DFT results

r2SCAN molecular dynamics gives the gallium recoil atom in ordered In₀.₅Ga₀.₅As (CuAu-ordered ZB, knock-on atom with 4 As neighbours, 144-atom box at 0 K, recoil direction [0.79 -1 -0.08], 30° off the nearest bond, undeflected path passing 0.6 Å from the Ga atom 4.1 Å ahead) a maximum excursion d_max of the primary knock-on atom (PKA) following a recoil of 6.91 eV of 2.19 Å, a maximum excursion d_max of the primary knock-on atom (PKA) following a recoil of 8.29 eV of 2.59 Å, a maximum excursion d_max of the primary knock-on atom (PKA) following a recoil of 9.95 eV of 3.05 Å, a maximum excursion d_max of the primary knock-on atom (PKA) following a recoil of 11.9 eV of 3.86 Å, a maximum excursion d_max of the primary knock-on atom (PKA) following a recoil of 13.1 eV of 4.35 Å and a maximum excursion d_max of the primary knock-on atom (PKA) following a recoil of 14.3 eV of 5.42 Å.

r2SCAN molecular dynamics gives a recoiling S atom in MoS2 (2H polytype, bonded to 3 Mo, 150-atom cell at 0 K, at r2SCAN+rVV10's lattice, kicked about 3° off the line of one of its bonds, towards that neighbour, 3° from pointing at a bonded neighbour, 47° from the c axis, on a line that passes 0.1 Å from the Mo atom 2.4 Å ahead) a maximum excursion d_max of the primary knock-on atom (PKA) following a recoil of 6.91 eV of 0.75 Å, a maximum excursion d_max of the primary knock-on atom (PKA) following a recoil of 11.9 eV of 1.42 Å, a maximum excursion d_max of the primary knock-on atom (PKA) following a recoil of 17.2 eV of 2.11 Å, a maximum excursion d_max of the primary knock-on atom (PKA) following a recoil of 20.6 eV of 2.56 Å, a maximum excursion d_max of the primary knock-on atom (PKA) following a recoil of 22.6 eV of 2.77 Å and a maximum excursion d_max of the primary knock-on atom (PKA) following a recoil of 24.8 eV of 6.13 Å.

r2SCAN molecular dynamics gives the gallium recoil atom in GaN (gallium nitride) (P6₃mc, no. 186) (WZ, 4 bonds to N, 192-atom cell, 0 K, knock-on ≈3° off [101̄0], 59° from head-on with a bonded atom, impact parameter b = 0.6 Å to N 3.7 Å ahead) a maximum excursion d_max of the primary knock-on atom (PKA) following a recoil of 11.9 eV of 1.87 Å, a maximum excursion d_max of the primary knock-on atom (PKA) following a recoil of 14.3 eV of 2.03 Å, a maximum excursion d_max of the primary knock-on atom (PKA) following a recoil of 17.2 eV of 2.20 Å, a maximum excursion d_max of the primary knock-on atom (PKA) following a recoil of 20.6 eV of 2.41 Å, a maximum excursion d_max of the primary knock-on atom (PKA) following a recoil of 24.8 eV of 2.70 Å and a maximum excursion d_max of the primary knock-on atom (PKA) following a recoil of 29.7 eV of 3.06 Å.

r2SCAN molecular dynamics predicts that a recoiling W atom in WSe2 (2H polytype, bonded to 6 Se, 150-atom cell at 0 K, at r2SCAN+rVV10's lattice, kicked about 3° off the line of one of its bonds, towards that neighbour, 3° from pointing at a bonded neighbour, 131° from the c axis, on a line that passes 0.1 Å from the Se atom 2.5 Å ahead) has a maximum excursion d_max of the primary knock-on atom (PKA) following a recoil of 6.91 eV of 0.78 Å, a maximum excursion d_max of the primary knock-on atom (PKA) following a recoil of 9.95 eV of 0.95 Å, a maximum excursion d_max of the primary knock-on atom (PKA) following a recoil of 11.9 eV of 1.06 Å, a maximum excursion d_max of the primary knock-on atom (PKA) following a recoil of 14.3 eV of 1.26 Å, a maximum excursion d_max of the primary knock-on atom (PKA) following a recoil of 15.7 eV of 1.42 Å and a maximum excursion d_max of the primary knock-on atom (PKA) following a recoil of 17.2 eV of 1.64 Å.

r2SCAN molecular dynamics gives the hafnium recoil atom in HfO₂ (hafnium oxide) (baddeleyite-type monoclinic phase, a < b < c, β = 99°, 7 O neighbours, 192 atoms at 0 K, PKA launched ≈3° from [010], at 38° to the closest bond vector, impact parameter 1.3 Å to the O atom 1.6 Å along the path) a maximum excursion d_max of the primary knock-on atom (PKA) following a recoil of 11.9 eV of 1.55 Å, a maximum excursion d_max of the primary knock-on atom (PKA) following a recoil of 14.3 eV of 2.32 Å, a maximum excursion d_max of the primary knock-on atom (PKA) following a recoil of 17.2 eV of 2.57 Å, a maximum excursion d_max of the primary knock-on atom (PKA) following a recoil of 20.6 eV of 2.80 Å, a maximum excursion d_max of the primary knock-on atom (PKA) following a recoil of 24.8 eV of 3.03 Å and a maximum excursion d_max of the primary knock-on atom (PKA) following a recoil of 29.7 eV of 3.26 Å.

r2SCAN molecular dynamics predicts that the boron recoil atom in BN (boron nitride) (hexagonal BN structure, atom with 3 N neighbours, 192 atoms at 0 K, lattice from r2SCAN+rVV10, recoil direction [0.82 0.18 -1 0.92] (69° from a bond), passing 0.7 Å from the B atom 4.3 Å along the path) has a maximum excursion d_max of the primary knock-on atom (PKA) following a recoil of 24.8 eV of 3.18 Å, a maximum excursion d_max of the primary knock-on atom (PKA) following a recoil of 29.7 eV of 3.52 Å, a maximum excursion d_max of the primary knock-on atom (PKA) following a recoil of 32.6 eV of 3.79 Å and a maximum excursion d_max of the primary knock-on atom (PKA) following a recoil of 35.7 eV of 5.91 Å.